{"formula": "LaCuCdAs2", "sg": "P3m1", "case": "neutral Cd-on-Cu antisite, 45-atom cell, from the pure elements", "xc": "PET-OMat-S+D3(BJ) (machine-learned potential)", "defect formation energy [eV]": -0.19}
{"formula": "BaSrHgSn", "sg": "F-43m", "case": "neutral Ba on the Hg site, relative to the pure elements, supercell of 32 atoms", "xc": "PBEsol", "defect formation energy [eV]": 1.11}
{"formula": "Bi2Te2S", "sg": "P-1", "case": "neutral Te-on-Bi antisite (6-fold site), 30-atom cell, from the pure elements", "xc": "WC", "remark": "doubtful: it includes the strain energy of another functional's geometry", "defect formation energy [eV]": 0.58}
{"formula": "HfCoSi", "sg": "Pnma", "case": "neutral Co interstitial, 24-atom cell, from the pure elements", "xc": "LDA", "remark": "doubtful: it includes the strain energy of another functional's geometry", "defect formation energy [eV]": 1.51}
{"formula": "Ca2PtGe2", "sg": "C2/m", "case": "neutral Ge on the Pt site, relative to the pure elements, supercell of 30 atoms", "xc": "PET-OMat-S (machine-learned potential)", "defect formation energy [eV]": 1.38}
{"formula": "Mg3Y3CuZnAl", "sg": "P-6", "case": "neutral Al-on-Mg antisite, 27-atom cell, from the pure elements", "xc": "LDA", "remark": "doubtful: it includes the strain energy of another functional's geometry", "defect formation energy [eV]": -0.52}
{"formula": "Ti3WAl2C2", "sg": "P3m1", "case": "neutral Al on the C site (next to 6 Ti), relative to the pure elements, supercell of 32 atoms", "xc": "HSE06", "remark": "doubtful: it includes the strain energy of another functional's geometry", "defect formation energy [eV]": 6.80}
{"formula": "W3GeSi5", "sg": "Fmm2", "case": "neutral W vacancy (next to 1 Ge and 9 Si), 27-atom cell, from the pure elements", "xc": "PET-OMat-S (machine-learned potential)", "defect formation energy [eV]": 3.25}
{"formula": "Ga6AlN3P4", "sg": "R3m", "case": "neutral N vacancy (site 2 of 3), relative to the pure elements, supercell of 56 atoms", "xc": "LDA", "remark": "doubtful: it includes the strain energy of another functional's geometry", "defect formation energy [eV]": 2.83}
{"formula": "Sc3RhAu2", "sg": "P4/mmm", "case": "neutral Au on the Rh site, relative to the pure elements, supercell of 24 atoms", "xc": "PET-MAD-S 1.6 (machine-learned potential)", "defect formation energy [eV]": 0.64}
{"formula": "In3Al4P4Sb3", "sg": "R3m", "case": "neutral Al vacancy (site 2 of 4), relative to the pure elements, supercell of 42 atoms", "xc": "LDA", "remark": "doubtful: it includes the strain energy of another functional's geometry", "defect formation energy [eV]": 0.96}
{"formula": "cooperite (platinum monosulfide)", "case": "neutral native Pt interstitial, 32-atom supercell at +1.5% equibiaxial strain parallel to (001), Pt-rich growth conditions", "xc": "r2SCAN", "remark": "doubtful: it includes the strain energy of another functional's geometry", "defect formation energy [eV]": 3.44}
{"formula": "Y2IrNi3", "sg": "R-3m", "case": "neutral Ir vacancy, relative to the pure elements, supercell of 24 atoms", "xc": "LDA", "remark": "doubtful: it includes the strain energy of another functional's geometry", "defect formation energy [eV]": 3.23}
{"formula": "Sc5ZrIn4", "sg": "P4/mmm", "case": "neutral Sc vacancy (site 2 of 3), relative to the pure elements, supercell of 40 atoms", "xc": "r2SCAN", "defect formation energy [eV]": 1.33}
{"formula": "MnSb4Se7", "sg": "C2/m", "case": "neutral O interstitial defect, relative to the pure elements, supercell of 36 atoms", "xc": "r²SCAN+rVV10", "remark": "not the ground state; doubtful: it includes the strain energy of another functional's geometry", "defect formation energy [eV]": -1.11}
{"formula": "CdZn5S4Te2", "sg": "P3m1", "case": "neutral Zn vacancy (site 5 of 5), 36-atom cell, from the pure elements", "xc": "r2SCAN", "defect formation energy [eV]": 3.87}